First-principles data

r²SCAN+SOC predicts that the (100) surface of Au2SnBi (Pmmn) (11.0 Å film) (remark: doubtful) has a DOS within ~0.2 eV of EF of 0.413 states/eV per atom. PBEsol predicts that a (10-11)-oriented surface of Co3Hf2Sc2 (No. 166) (slab thickness = 11.2 Å) has a DOS within ~0.2 eV of EF of 0.693 states/eV per atom. BEEF-vdW gives a (1 1 0)-oriented surface of ZnRhScMg (No. 216) (slab thickness = 4.5 Å) a DOS within ~0.2 eV of EF of 0.991 states/eV per atom. PBEsol gives a (1 1 0)-oriented surface of CuPt4Co3 (No. 123) (slab thickness = 9.5 Å) a DOS within ~0.2 eV of EF of 1.141 states/eV per atom, a spin polarization ratio near the Fermi energy of -67.00 % and a largest local magnetic moment (spin contribution) of 2.057 Bohr magnetons. r2SCAN predicts that the (11-20) surface of Ca3Mg4Y2 (P-3m1) (11.0 Å film) has a DOS within ~0.2 eV of EF of 1.121 states/eV per atom. PBEsol gives a (110)-oriented film of ZnPd2Fe (thickness ≈ 8 Å) a DOS within ~0.2 eV of EF of 0.656 states/eV per atom, a spin polarization ratio near the Fermi energy of -58.17 % and a largest local magnetic moment (spin contribution) of 3.165 Bohr magnetons. HSE06 gives a (11-20)-oriented film of Ni2TaP2 (~15 Å thick, indexed on the ordered crystal's axes, outermost Ni replaced by Pt) a DOS within ~0.2 eV of EF of 0.357 states/eV per atom. optPBE-vdW gives a (1 0 0)-oriented surface of CuNpPO (No. 129) (slab thickness = 7.4 Å) a DOS within ~0.2 eV of EF of 1.321 states/eV per atom, a spin polarization ratio near the Fermi energy of 91.53 % and a largest local magnetic moment (spin contribution) of 3.309 Bohr magnetons. HSE06 gives a (11-20)-oriented surface of AlCu3 (No. 156) (slab thickness = 6.6 Å) a DOS within ~0.2 eV of EF of 0.175 states/eV per atom. HSE06 gives the (110) surface of Ti2MoAl (P4/mmm) (6.8 Å film) a DOS within ~0.2 eV of EF of 0.730 states/eV per atom. LDA predicts that ZnPdSrGe2 (No. 119) has a DOS within ~0.2 eV of EF of 0.342 states/eV per atom. r²SCAN+D3(BJ)-ATM predicts that a (11-20)-oriented surface of Y4N3 (No. 166) (slab thickness = 5.2 Å) has a DOS within ~0.2 eV of EF of 0.676 states/eV per atom.